PET-MAD, on structures that it relaxed and DFT didn't predicts that the (20-1) surface of Sc6CN2 [C2/m] (remark: on (20−1), with the saddle 1.85 eV below the gas) has a barrier to splitting gaseous N2 by a learned potential, which relaxed the structures of 0.00 eV.

PET-MAD, on structures that it relaxed and DFT didn't gives the (130) Hf4N2Ni surface [Cmcm, no. 63] (remark: on (130), with the saddle 1.99 eV below the gas) a barrier to splitting gaseous N2 by a learned potential, which relaxed the structures of 0.00 eV.

PET-MAD, on structures that it relaxed and DFT didn't gives the (0001) GaNi2Pu surface [P6_3/mmc, no. 194] (remark: on the Pu side of (0001), with the saddle 1.44 eV below the gas) a barrier to splitting gaseous N2 by a learned potential, which relaxed the structures of 0.00 eV.